At the LDA level, Ge<sub>3</sub>Si<sub>3</sub>N<sub>8</sub> (space group P-6, No. 174) shows a volume of 11.0 Å3/atom. According to LDA, GaInSb<sub>2</sub> (space group P3m1, No. 156) has a volume of 30.3 Å3/atom. At the BLYP level, the (11-20) surface of InGa<sub>2</sub>AsSb<sub>2</sub> (space group P3m1, No. 156) (4.4 Å film) shows an electron affinity of 3.39 eV. According to RPBE, a nanosheet of FeSe (space group P4/nmm, No. 129) (1 layer) (remark: doubtful) has a DOS within ~0.2 eV of E<sub>F</sub> of 0.729 states/eV per atom. At the PBEsol level, the neutral point defect N<sub>i</sub> in Ti<sub>5</sub>SiN<sub>8</sub> (space group I-4, No. 82) (28-atom cell) (remark: doubtful) shows a net spin magnetic moment per cell of 0.999 μ_B. At the HSE06@PBE level, a nanosheet of InGaS<sub>2</sub> (space group P6<sub>3</sub>mc, No. 186) (2 layers) shows a calculated lowest direct bandgap of 2.321 eV. At the PBEsol level, the point defect Sn<sub>Al</sub> (site 1 of 7) in Ti<sub>3</sub>W<sub>2</sub>Al<sub>11</sub> (space group P4mm, No. 99) (9.09% Sn) shows a DOS within ~0.4 eV of E<sub>F</sub> of 0.471 states/eV per atom. According to PBEsol, TiVO4 (space group Cmmm) has a volume of 10.0 Å3/atom. At the LDA level, Pt<sub>4</sub>Ag<sub>4</sub>MgPb<sub>3</sub> (space group Pmm2, No. 25) (remark: doubtful: the cell and its end members may not have kept one structure) shows an enthalpy of mixing ΔH<sub>mix</sub> from the Imma end members PtAgPb and PtAgMg of -5.551 meV per atom. At the r2SCAN level, a neutral Ca vacancy in Ca2SnGe2 (space group P4/mbm) (30-atom cell, from the pure elements) shows a defect formation enthalpy ΔH<sub>f</sub> of 3.09 eV. According to PET-MAD-S 1.6+D3(BJ) (machine-learned potential), Ga<sub>4</sub>AlP<sub>5</sub> (space group R3m, No. 160) has a volume of 20.0 Å3/atom. According to r2SCAN, the neutral point defect V<sub>Ca</sub> in hR3-CaSi<sub>2</sub> (under -1.2% of biaxial strain in the (0001) plane, 48-atom cell) has a DOS within ~0.4 eV of E<sub>F</sub> of 0.122 states/eV per atom. At the PBE level, the neutral point defect O<sub>i</sub> in LaScNb<sub>2</sub>O<sub>8</sub> (space group I-4, No. 82) (24-atom cell, from the pure elements) shows a defect formation enthalpy ΔH<sub>f</sub> of 2.69 eV. At the PBE level, the point defect Nb<sub>Ti</sub> in Ba<sub>4</sub>Ti<sub>2</sub>PtO<sub>10</sub> (space group Cmce, No. 64) (1 in 4) shows an energy of substitution of 1.54 eV. According to r2SCAN, a neutral O interstitial in wurtzite AlN (space group P63mc) (48-atom cell, from the pure elements) has a defect formation enthalpy ΔH<sub>f</sub> of 1.47 eV. At the PBE level, Be4SeS3 (space group P-43m) shows an average ε<sub>∞</sub> of 5.458, a directionally averaged long-wavelength refractive index of 2.336 and an optical birefringence (extraordinary minus ordinary) of 0.000. At the PBE level, the point defect Zn<sub>In</sub> in fcc In (1 in 27) shows an energy of substitution of 0.41 eV. At the r2SCAN level, Ge5Si (space group Imm2) shows a calculated electronic band gap of 0.51 eV. At the RPBE level, the (010) surface of HfTiSi<sub>2</sub> (space group Pmc2<sub>1</sub>, No. 26) (10.3 Å film) shows a DOS within ~0.2 eV of E<sub>F</sub> of 0.703 states/eV per atom. According to PBE, the point defect Y<sub>Zr</sub> (site 2 of 2) in ZrO<sub>2</sub> (space group C2/m, No. 12) (25% Y) has a lattice constant a of 13.63 Å, a b-axis length of 4.074 Å, a c lattice constant of 7.134 Å, a mean distance between the dopant and its 6 nearest neighbours of 2.279 Å and a relative change in mean atomic volume of 5.213 %. According to LDA, ZnCdTe2 (space group P-4m2) has a mass density of 6.031 g cm⁻³, a mean nearest-neighbor separation of 2.651 Å, an average distance d<sub>avg</sub> from Cd to the 4 nearest atoms of 2.759 Å and an average distance d<sub>avg</sub> from Zn to the 4 nearest atoms of 2.615 Å. According to PBEsol, Sc<sub>2</sub>AlN<sub>3</sub> (space group C2/m, No. 12) (remark: doubtful: the gap is so narrow that the bands may be inverted) has an average electron effective mass of 0.29 m₀. At the r2SCAN level, the neutral point defect Ga<sub>i</sub> in GaAl<sub>2</sub>AsSb<sub>2</sub> (space group P1, No. 1) (24-atom cell, from the pure elements) (remark: doubtful: it includes the strain energy of another functional's geometry) shows a defect formation enthalpy ΔH<sub>f</sub> of 1.85 eV. At the BLYP level, NbTi3O8 (space group Cmmm) shows a DOS within ~0.4 eV of E<sub>F</sub> of 0.369 states/eV per atom. At the r2SCAN level, Sb<sub>4</sub>Se<sub>3</sub>Te<sub>3</sub> (space group P2/m, No. 10) (remark: doubtful: it includes the strain energy of another functional's geometry) shows an E<sub>f</sub> of -0.18 eV atom⁻¹. According to PBEsol, CuBi (space group P6<sub>3</sub>/mmc, No. 194) has a lattice constant a of 4.351 Å and a c lattice constant of 5.076 Å. At the PBE level, the point defect Cd<sub>In</sub> in Y<sub>3</sub>In<sub>2</sub>N<sub>5</sub> (space group R-3m, No. 166) (1 in 6) shows an energy of substitution of 1.49 eV. At the rVV10 level, In2Ga5AlSe8 (space group P3m1) shows a calculated width of the largest electronic gap close to E<sub>F</sub> of 0.213 eV and a calculated E<sub>gap</sub> (HOMO-LUMO) of 0.213 eV. According to PBEsol, Co<sub>2</sub>Ni<sub>3</sub> (space group Immm, No. 71) has a volume of 10.4 Å3/atom. At the PET-OMat-S+D3(BJ) (machine-learned potential) level, a neutral Te vacancy (next to 2 Mg and 2 Zn) in MgZn2Te3 (space group Imm2) (30-atom cell, from the pure elements) shows a defect formation enthalpy ΔH<sub>f</sub> of 3.08 eV. According to LDA, HfSSe (space group P2/m, No. 10) has a hole effective mass (harmonic mean over directions) of 0.250 m₀. At the PBE+D3(BJ) level, a nanosheet of SnSSe (space group P3m1, No. 156) (3 layers) shows an energy of cleavage of 0.35 J m-2.